According to PBE, M'-YTaO4 (P2/c) (at 7.5 GPa) has a mh* (harmonic average over directions) of 1.880 m₀.
At the PET-OMat-S (machine-learned potential) level, hexagonal Fe7Ni (P-6m2, #187) shows an average volume per atom of 10.4 Å3/atom.